Ga3NPAs [P3m1], neutral As self-interstitial (As_i), 36-atom cell
functional: HSE06 hybrid DFT
calculated maximum gap around the Fermi energy: 0.325 eV
calculated electronic gap between occupied and empty levels: 0.000 eV

Ca2AgZn4Ge3 [P-4m2], neutral Ge vacancy (5-fold site), 30-atom cell
functional: HSE06 hybrid DFT
density of states within about 0.4 eV of the Fermi energy: 0.202 states/eV per atom